Simulation summary

Formula; Symmetry; Case; Functional; Remark; Result
alpha-aluminum oxide; -; aluminum-site phosphorus, charge state -4; r2SCAN; -; "atoms-in-molecules (AIM) charge of one oxygen atom 1.8 Å from the defect's center -1.65 e; atoms-in-molecules (AIM) charge of one oxygen atom 2.1 Å from the defect's center -1.62 e; atoms-in-molecules (AIM) charge of one aluminum atom 2.2 Å from the defect's center 2.40 e; atoms-in-molecules (AIM) charge of one aluminum atom 2.3 Å from the defect's center 2.46 e; atoms-in-molecules (AIM) charge of one aluminum atom 2.5 Å from the defect's center 2.51 e; atoms-in-molecules (AIM) charge of one oxygen atom 2.6 Å from the defect's center -1.65 e"
low-cristobalite SiO2 (101) facet carrying trimethylsilyloxy groups at 2.4/nm² and OH at 2.4/nm²; -; "O atom (in C3H6O2; bonded to C, and to Si of the surface) of reacted EtCOOH (turned into C4H9O2 (with CH3 from the slab, on Si)), coverage = 0.61/nm2"; r2SCAN on r2SCAN+rVV10 geometries; "one of several forms of this termination; other products may be lower"; "net Bader charge of the oxygen atom in the ground state -1.41 e; O Bader charge (core-hole state, incl. hole charge) -0.80 e; number of electrons gained by the adsorbate on core-hole formation from Bader analysis, which overestimates the charge transfer 0.34"
gallium(III) nitride; No. 186; O_N at the (0001) I2 stacking fault, charge state +1; r2SCAN; -; "oxygen Bader net charge at the nearest site to the fault plane -1.34 e; nearest-neighbour distance of O at the site closest to the fault plane 2.028 angstrom; net atomic charge of O from Bader analysis, far from the fault -1.35 e; distance between O and its closest neighboring atom, far from the fault 2.029 angstrom"
gaseous ethoxytrimethylsilane (SiMe3(OEt)); -; O atom (bonded to C and Si), isolated molecule; r2SCAN on r2SCAN+rVV10 geometries; -; "net Bader charge of the oxygen atom in the ground state -1.40 e; O Bader charge (core-hole state, incl. hole charge) -0.78 e"